First-principles data

[r²SCAN+rVV10] substrate-free ZrO2 film with a thickness of 8 cation layers, cut parallel to the (011) plane of the polar Pca21 crystal, P along c, adsorption of 2 OH⁻ on the P+ surface and 2 H⁺ on the P− surface per 38 Å² (remark: not checked against measurements): mean cation Bader charge Q_B in cation layer 1 from the positively polarised surface = 2.62 e, mean cation Bader charge Q_B in cation layer 2 from the positively polarised surface = 2.68 e, mean cation Bader charge Q_B in cation layer 3 from the positively polarised surface = 2.67 e, mean cation Bader charge Q_B in cation layer 4 from the positively polarised surface = 2.68 e, mean cation Bader charge Q_B in cation layer 5 from the positively polarised surface = 2.68 e, mean cation Bader charge Q_B in cation layer 6 from the positively polarised surface = 2.67 e
[r²SCAN+rVV10] isolated slab with 5 metal-atom layers built from bulk antipolar Pbca Hf0.5Zr0.5O2 in the (210) orientation, indexed with a = 10.0 Å, b = 5.2 Å, c = 5.1 Å, alternating Hf/Zr layers, no adsorbates (remark: not checked against measurements): avg. cation Bader charge, cation layer no. 1 from higher-vacuum-level surface = 2.58 e, avg. cation Bader charge, cation layer no. 2 from higher-vacuum-level surface = 2.66 e, avg. cation Bader charge, cation layer no. 3 from higher-vacuum-level surface = 2.67 e, avg. cation Bader charge, cation layer no. 4 from higher-vacuum-level surface = 2.65 e, avg. cation Bader charge, cation layer no. 5 from higher-vacuum-level surface = 2.58 e
[r²SCAN+rVV10] free-standing (001) slab of nonpolar orthorhombic (Pbcn) HfO2 with 6 cation layers, Miller indices referred to a 4.9 × 5.7 × 5.2 Å cell, clean surface (remark: not checked against measurements): mean cation Bader charge Q_B in cation layer 1 from the surface, averaged over the upper and lower faces = 2.59 e, mean cation Bader charge Q_B in cation layer 2 from the surface, averaged over the upper and lower faces = 2.66 e, mean cation Bader charge Q_B in cation layer 3 from the surface, averaged over the upper and lower faces = 2.67 e
[r²SCAN+rVV10] freestanding corundum-type Al2O3 (α phase, R-3c) nanosheet with (11-20) faces and a thickness of 3 cation layers, Miller indices referred to a 4.8 × 4.8 × 13.0 Å cell, clean surface (remark: not checked against measurements; it may have no barrier to the lower form; only metastable): mean cation Bader charge Q_B in cation layer 1 from the surface, averaged over the upper and lower faces = 2.50 e, mean cation Bader charge Q_B in cation layer 2 from the surface, averaged over the upper and lower faces = 2.52 e
[r²SCAN+rVV10] free-standing brookite TiO2 nanosheet with (100) faces and 6 cation layers, orientation referred to a 9.2 Å × 5.4 Å × 5.1 Å cell, in-plane strain ε_xx = ε_yy = -2%, uncovered faces (remark: not checked against measurements): mean cation Bader charge Q_B in cation layer 1 from the surface, averaged over the upper and lower faces = 2.24 e, mean cation Bader charge Q_B in cation layer 2 from the surface, averaged over the upper and lower faces = 2.35 e, mean cation Bader charge Q_B in cation layer 3 from the surface, averaged over the upper and lower faces = 2.35 e
[r²SCAN+rVV10] a free-standing (11-20) film of 6 cation layers cut from α (corundum, R-3c) Ga2O3, indexed on a 5.0 × 5.0 × 13.4 Å cell, with 2 H2O taken up on each face per 39 Å² cell (remark: not checked against measurements): mean cation Bader charge Q_B in cation layer 1 from the surface, averaged over the upper and lower faces = 1.96 e, mean cation Bader charge Q_B in cation layer 2 from the surface, averaged over the upper and lower faces = 1.97 e, mean cation Bader charge Q_B in cation layer 3 from the surface, averaged over the upper and lower faces = 1.98 e
[r²SCAN+rVV10] (100) slab in vacuum with 8 cation layers cleaved from bulk rock-salt MgO (space group Fm-3m), 2×2 cell, with 1 × (3 O replaced by 2 N) on each face per 35 Å² cell (remark: not checked against measurements): mean cation Bader charge Q_B in cation layer 1 from the surface, averaged over the upper and lower faces = 1.61 e, mean cation Bader charge Q_B in cation layer 2 from the surface, averaged over the upper and lower faces = 1.66 e, mean cation Bader charge Q_B in cation layer 3 from the surface, averaged over the upper and lower faces = 1.67 e, mean cation Bader charge Q_B in cation layer 4 from the surface, averaged over the upper and lower faces = 1.67 e
[r²SCAN+rVV10] unsupported (110) nanosheet of 5 cation layers taken from the Pbcn polymorph of GeO2 (isostructural with α-PbO2), Miller indices referred to a 4.3 × 5.3 × 4.8 Å cell, clean surface (remark: not checked against measurements): mean cation Bader charge Q_B in cation layer 1 from the surface, averaged over the upper and lower faces = 2.52 e, mean cation Bader charge Q_B in cation layer 2 from the surface, averaged over the upper and lower faces = 2.59 e, mean cation Bader charge Q_B in cation layer 3 from the surface, averaged over the upper and lower faces = 2.59 e
[r²SCAN+rVV10] wurtzite GaN (0001) slab model (space group P63mc, 7 cation layers, no substrate), bare surfaces (remark: not checked against measurements): mean cation Bader charge Q_B in cation layer 1 from the positively polarised surface = 1.26 e, mean cation Bader charge Q_B in cation layer 2 from the positively polarised surface = 1.61 e, mean cation Bader charge Q_B in cation layer 3 from the positively polarised surface = 1.62 e, mean cation Bader charge Q_B in cation layer 4 from the positively polarised surface = 1.63 e, mean cation Bader charge Q_B in cation layer 5 from the positively polarised surface = 1.63 e, mean cation Bader charge Q_B in cation layer 6 from the positively polarised surface = 1.64 e
[r²SCAN+rVV10] wurtzite AlN (11-20) slab model (space group P63mc, 16 cation layers, no substrate), bare surfaces (remark: not checked against measurements): mean cation Bader charge Q_B in cation layer 1 from the surface, averaged over the upper and lower faces = 2.35 e, mean cation Bader charge Q_B in cation layer 2 from the surface, averaged over the upper and lower faces = 2.42 e, mean cation Bader charge Q_B in cation layer 3 from the surface, averaged over the upper and lower faces = 2.41 e, mean cation Bader charge Q_B in cation layer 4 from the surface, averaged over the upper and lower faces = 2.42 e, mean cation Bader charge Q_B in cation layer 5 from the surface, averaged over the upper and lower faces = 2.42 e, mean cation Bader charge Q_B in cation layer 6 from the surface, averaged over the upper and lower faces = 2.42 e